compound & space group & method & unit-cell edge length a [Å] & c-axis length [Å] & density [g/cm^3] & average nearest-neighbour interatomic distance [Å] \\
\hline
GaAl2BAs4 & P3m1 & DFT-r2SCAN & 3.852 & 12.83 & 4.374 & 2.313 \\